Computed values

We ran DFT (PBEsol) on RbGaBrCl₂ [P1] and found that its cell volume per atom is 33 Å³/atom. We ran r2SCAN meta-GGA on HfZr2Co3Zn3In3 [Imm2] (+0.5% biaxial strain in the (001) plane) (remark: without LO-TO splitting) and found that its maximum zone-center phonon frequency (no LO-TO splitting) is 232 cm^-1.